GdSiBO5 (P31); r2SCAN; mean Gd spin magnetic moment including the spin polarization it induces: 7 μ_B
tetragonal Sr<sub>2</sub>CrTaO<sub>6</sub> (I4/m, tetragonal); r2SCAN+U; mean Cr spin magnetic moment including the spin polarization it induces: 3 μ_B
tetragonal ScTiP (P4/nmm, tetragonal); r2SCAN; mean Sc spin magnetic moment including the spin polarization it induces: 0.26 μ_B; mean Ti spin magnetic moment including the spin polarization it induces: 0.17 μ_B
triclinic ZnCoGe<sub>2</sub>O<sub>6</sub> (P-1, triclinic); r2SCAN+U; mean Co spin magnetic moment including the spin polarization it induces: 3 μ_B
BaMgCoF6 (C2/c); r2SCAN+U; mean Co spin magnetic moment including the spin polarization it induces: 3 μ_B
hexagonal Ta<sub>2</sub>Ni<sub>3</sub>Si (P6<sub>3</sub>/mmc, hexagonal); r2SCAN; mean Ta spin magnetic moment including the spin polarization it induces: 0.65 μ_B; mean Ni spin magnetic moment including the spin polarization it induces: 0.52 μ_B
RbNaRhCl6 (P312); r2SCAN+rVV10; mean Rh spin magnetic moment including the spin polarization it induces: 1 μ_B
tetragonal MgFeRhO<sub>4</sub> (P4<sub>1</sub>22, tetragonal); r2SCAN+U; mean Fe spin magnetic moment including the spin polarization it induces: 5 μ_B
Ca2Mn2Si2C (C2/m); r2SCAN; mean Mn spin magnetic moment including the spin polarization it induces: 2.53 μ_B
monoclinic MnInSn<sub>2</sub>S<sub>5</sub> (P2<sub>1</sub>, monoclinic); r2SCAN; mean Mn spin magnetic moment including the spin polarization it induces: 3.85 μ_B
hexagonal V<sub>3</sub>AsTe<sub>3</sub> (P6<sub>3</sub>/m, hexagonal); r2SCAN; mean V spin magnetic moment including the spin polarization it induces: 1.69 μ_B
orthorhombic RuOF<sub>2</sub> (Pca2<sub>1</sub>, orthorhombic); r2SCAN+rVV10; mean Ru spin magnetic moment including the spin polarization it induces: 2 μ_B
cubic ZrNi<sub>4</sub>Rh (F-43m, cubic); r2SCAN; mean Ni spin magnetic moment including the spin polarization it induces: 0.38 μ_B; mean Rh spin magnetic moment including the spin polarization it induces: 0.42 μ_B
Sc6NbAl3 (P21/m); r2SCAN; mean Nb spin magnetic moment including the spin polarization it induces: 3.27 μ_B
Ca2MnWO6 (P21/c); r2SCAN+U; mean Mn spin magnetic moment including the spin polarization it induces: 5 μ_B
cubic EuV<sub>2</sub>Al<sub>20</sub> (Fd-3m, cubic); r2SCAN+U; mean Eu spin magnetic moment including the spin polarization it induces: 6.79 μ_B
orthorhombic europium thioaluminate (Cccm, orthorhombic); r2SCAN+U; mean Eu spin magnetic moment including the spin polarization it induces: 6.98 μ_B
FeP2O7 (P-1); r2SCAN+U (remark: Some of its fitted couplings may be false, so none of these values can be relied on); mean Fe spin magnetic moment including the spin polarization it induces: 4 μ_B
monoclinic La<sub>3</sub>FeAg (C2/m, monoclinic); r2SCAN; mean Fe spin magnetic moment including the spin polarization it induces: 2.31 μ_B
PdZrF6 (P-31c); r2SCAN; mean Pd spin magnetic moment including the spin polarization it induces: 2 μ_B
tetragonal Ba<sub>5</sub>Gd<sub>8</sub>Co<sub>4</sub>O<sub>21</sub> (I4/m, tetragonal); r2SCAN+U; mean Co spin magnetic moment including the spin polarization it induces: 3 μ_B
orthorhombic MgFe<sub>2</sub>F<sub>6</sub> (Pnnm, orthorhombic); r2SCAN+U; mean Fe spin magnetic moment including the spin polarization it induces: 4 μ_B
Li3Ca2PtO6 (C2/m); r2SCAN; mean Pt spin magnetic moment including the spin polarization it induces: 0.99 μ_B
monoclinic Mn<sub>3</sub>FeCr<sub>8</sub>O<sub>16</sub> (Cm, monoclinic); r2SCAN; mean Fe spin magnetic moment including the spin polarization it induces: 3.88 μ_B
LiFePO4 (Pnma); r2SCAN+U; mean Fe spin magnetic moment including the spin polarization it induces: 4 μ_B
MgMnSb2S4Br2 (C2/m); r2SCAN+rVV10; mean Mn spin magnetic moment including the spin polarization it induces: 5 μ_B
monoclinic SrGdAgS<sub>3</sub> (C2/m, monoclinic); r2SCAN; mean Gd spin magnetic moment including the spin polarization it induces: 7 μ_B
triclinic C<sub>7</sub>H<sub>6</sub>CuMo<sub>2</sub>N<sub>4</sub>O<sub>7</sub> (P-1, triclinic); r2SCAN+rVV10; mean Cu spin magnetic moment including the spin polarization it induces: 1 μ_B
AgCrF6 (P-1); r2SCAN+U; mean Ag spin magnetic moment including the spin polarization it induces: 1 μ_B; mean Cr spin magnetic moment including the spin polarization it induces: 2 μ_B
CrGeON (Pmc21); r2SCAN; mean Cr spin magnetic moment including the spin polarization it induces: 4.5 μ_B
Bi2ZnVO6 (Cm); r2SCAN+U; mean V spin magnetic moment including the spin polarization it induces: 1 μ_B
monoclinic C<sub>4</sub>H<sub>4</sub>BrCuO<sub>4</sub>PS (P2<sub>1</sub>/c, monoclinic); r2SCAN+rVV10; mean Cu spin magnetic moment including the spin polarization it induces: 1 μ_B